MoSi2(10-11) surface reaction MoH2* → MoH* + H* (hexagonal crystal structure, Si-terminated slab) by harmonic transition-state theory on optB88-vdW//rev-vdW-DF2 (remark: the same calculation in rev-vdW-DF2 missed its lab check on barriers; the barrier may be far too high, as the path may not begin at the reactant's lowest pose) => log10 of the backward rate constant in s⁻¹ (300 °C, per site at unit coverages) 9.4